DFT results

Within HSE06, Sr6SnSiO2 [P4/mmm] (1/1 superlattice) (remark: doubtful: the gap is so narrow that the bands may be inverted) is found to have a CBM effective mass of 0.05 mₑ.